{"compound": "Ba3Sb2O8", "space_group": "#166", "method": "DFT (PBEsol)", "remark": "without LO-TO splitting", "maximum zone-center phonon frequency (no LO-TO splitting) [1/cm]": 750}
{"compound": "Sc2TaNbGe2", "space_group": "P-4m2", "method": "DFT (r2SCAN)", "remark": "without LO-TO splitting", "maximum zone-center phonon frequency (no LO-TO splitting) [1/cm]": 250}
{"compound": "In4GaP3Sb2", "space_group": "R3m", "system": "at 4 GPa", "method": "MACE-MPA-0 (machine-learned potential)", "remark": "without LO-TO splitting", "maximum zone-center phonon frequency (no LO-TO splitting) [1/cm]": 338}
{"compound": "CaAu2Se2", "space_group": "#164", "method": "DFT (r2SCAN)", "remark": "without LO-TO splitting", "maximum zone-center phonon frequency (no LO-TO splitting) [1/cm]": 174}
{"compound": "Ca3La3AlGa2Si3", "space_group": "C2", "method": "PET-OMat-S (machine-learned potential)", "remark": "without LO-TO splitting", "maximum zone-center phonon frequency (no LO-TO splitting) [1/cm]": 321}
{"compound": "ScTiNbAu", "space_group": "#99", "method": "DFT (r2SCAN)", "remark": "without LO-TO splitting", "maximum zone-center phonon frequency (no LO-TO splitting) [1/cm]": 253}
{"compound": "Ca2PtPd", "space_group": "#123", "method": "PET-OMat-S (machine-learned potential)", "remark": "without LO-TO splitting", "maximum zone-center phonon frequency (no LO-TO splitting) [1/cm]": 270}
{"compound": "InBiTe2", "space_group": "#166", "method": "GAM", "remark": "without LO-TO splitting", "maximum zone-center phonon frequency (no LO-TO splitting) [1/cm]": 94}
{"compound": "antiperovskite Ca3AuN", "system": "-2.4% uniaxial strain along [001]", "method": "DFT (r2SCAN)", "remark": "without LO-TO splitting", "maximum zone-center phonon frequency (no LO-TO splitting) [1/cm]": 400}
{"compound": "Zr2Pt2GaBi", "space_group": "#122", "method": "DFT (r2SCAN)", "remark": "without LO-TO splitting", "maximum zone-center phonon frequency (no LO-TO splitting) [1/cm]": 228}
{"compound": "Ga3In2Bi5", "space_group": "#119", "system": "+1.6% biaxial strain in the (100) plane", "method": "PET-OMat-S (machine-learned potential)", "remark": "without LO-TO splitting", "maximum zone-center phonon frequency (no LO-TO splitting) [1/cm]": 166}
{"compound": "antifluorite lithium telluride", "space_group": "#225", "system": "-0.5% biaxial strain in the (001) plane", "method": "SevenNet-0 (machine-learned potential)", "remark": "without LO-TO splitting", "maximum zone-center phonon frequency (no LO-TO splitting) [1/cm]": 243}
{"compound": "InGa2BAs4", "space_group": "#160", "method": "GFN1-xTB (tight binding)", "remark": "without LO-TO splitting", "maximum zone-center phonon frequency (no LO-TO splitting) [1/cm]": 595}
{"compound": "SrNbNO2", "space_group": "I4cm", "system": "+1% uniaxial strain along [110]", "method": "DFT (PBEsol)", "remark": "without LO-TO splitting", "maximum zone-center phonon frequency (no LO-TO splitting) [1/cm]": 904}
{"compound": "RhPt2Ga2", "space_group": "#164", "method": "DFT (LDA)", "remark": "without LO-TO splitting", "maximum zone-center phonon frequency (no LO-TO splitting) [1/cm]": 240}
{"compound": "K3RbCl4", "space_group": "#65", "method": "DFT (PBEsol)", "remark": "without LO-TO splitting", "maximum zone-center phonon frequency (no LO-TO splitting) [1/cm]": 152}